Calculated properties

Q: What does r²SCAN give for La2O3 (R-3, #148)?
A: The calculated density is 5.754 g/cm^3, the avg. NN distance rNN is 2.381 Å, the a-axis length is 6.266 Å, the lattice constant c is 16.59 Å and the shortest La nearest-neighbor distance is 2.367 Å.
In experiments on La2O3 (P-3m1), the density is 6500 kg/m³, or 6.5 g/cm³.

Q: What does HSE06 give for Al4As3Sb (R3m, #160)?
A: The calculated bandgap energy is 1.28 eV.

Q: What does HSE03 give for Sc4SbTe4 (C2/m, #12)?
A: The near-Fermi-level density of states (DOS, window half-width ≈ 0.2 eV) is 0.291 states/eV per atom.

Task: estimate the PBEsol result for Al6As5N (P31m, #157).
Answer: reciprocal of the direction-averaged inverse hole effective mass 0.299 m_0, VRH shear modulus G 43.07 GPa, modulus of elasticity (Hill average) 110.4 GPa, maximum zone-centre vibrational frequency of the computational cell 590.3 cm-1, mixing enthalpy with respect to P63mc AlN and P63mc AlAs 92.08 meV per atom and ν_VRH 0.282